Computed values

DFT (r2SCAN) run on GaN, H_{i}-B_{Ga} pair, charge +1, Cs symmetry, local vibrational mode: the 3rd highest of 13 finished: isotope shift of the harmonic wavenumber (D in place of the defect's H) = -11.0 cm-1, harmonic H/D wavenumber ratio (D in place of the defect's H) = 1.012, isotope shift of the harmonic wavenumber (¹⁰B in place of ¹¹B at the defect's B) = 28.5 cm-1
DFT (r2SCAN) run on m-HfO2, Cu_{i}-Si_{Hf} pair, charge +1, C1 symmetry, local vibrational mode: the only one, mainly a stretch of O-Si (remark: its lab check passed, but had no case like this; the structure may be metastable in r2SCAN; may lie within the host's longitudinal optical band) finished: isotope shift of the harmonic wavenumber (³⁰Si in place of ²⁸Si at the defect's Si) = -7.3 cm-1
DFT (r2SCAN) run on Si, Pt_{Si}-B_{Si} pair, charge 0, Cs but nearly C3v symmetry, local vibrational mode: the highest of 2, mainly a stretch of Si-B finished: isotope shift of the harmonic wavenumber (¹⁰B in place of ¹¹B at the defect's B) = 23.2 cm-1, isotope shift of the harmonic wavenumber (³⁰Si in place of ²⁸Si at a Si 2.05 Å from the defect's B) = -3.4 cm-1
DFT (r2SCAN) run on 4H-SiC, H_{i}-Si_{C} pair, 4H polytype, charge +1, Cs symmetry, local vibrational mode: the 3rd highest of 3, mostly of atoms other than the defect's H, in a phonon gap (remark: its lab check passed, but had no case like this) finished: isotope shift of the harmonic wavenumber (D in place of the defect's H) = -5.0 cm-1, harmonic H/D wavenumber ratio (D in place of the defect's H) = 1.007, isotope shift of the harmonic wavenumber (³⁰Si in place of ²⁸Si at a Si 1.48 Å from the defect's H) = -8.4 cm-1